Calculated properties

compound & system & theory & remark & result \\
\hline
wurtzite beryllium monoxide & Cu interstitial (Cu$_\text{i}$), most stable configuration on the diffusion path & HSE06 & a rival form or path lies close; not checked against measurements & relaxation volume of the defect with charge 0 18.6 Å^3 \\
β-trisilicon tetranitride & complex of the N vacancy and Ti on the Si site (V$_\text{N}$–Ti$_\text{Si}$), ground-state configuration in each charge state & HSE06 & not checked against measurements & relaxation volume in charge state -1 with the Fermi level at the valence band maximum 3.1 Å^3; defect relaxation volume in charge state -1 at E$_F$ = E$_{CBM}$ 0.9 Å^3; sensitivity of the defect formation energy to biaxial tensile strain in the (001) plane, charge state -1, electron chemical potential at the VBM -64 meV/%; lowest slope of formation energy vs. tensile strain among defect orientations, uniaxial stress along [100], charge -1, Fermi level at the valence band maximum -88 meV/%; strain coefficient of the formation energy (tension positive) for uniaxial loading along [100] with free lateral relaxation, most positive over orientations, charge -1, Fermi level at E$_V$ 23 meV/% \\